Simulation summary

Task: estimate the PBEsol result for YZr3N4 in Pm-3m.
Answer: net magnetic moment μ 0.00 μB per atom